Computed values

Q: What does CCSD(T)//ωB97X-D3(BJ) give for gaseous CoCl2(NH3) (name: amminedichlorocobalt) (remark: not checked against measurements)?
A: The vertical ionization energy is 9.47 eV, the adiabatic ionization energy is 9.16 eV, the vertical electron affinity is 1.29 eV, the adiabatic electron affinity (the anion is in loosely held pieces) is 1.56 eV and the anion vertical detachment energy (the anion is in loosely held pieces) is 2.84 eV.

Q: What does r2SCAN+rVV10//rev-vdW-DF2 give for PO* dissociation to O* and P* on the Co/Si-terminated CoSi(100) surface (remark: not checked against measurements; the energy of spin polarization is rev-vdW-DF2's; the slab's lower magnetic state isn't used)?
A: The reaction energy (each species adsorbed separately) is -0.23 eV.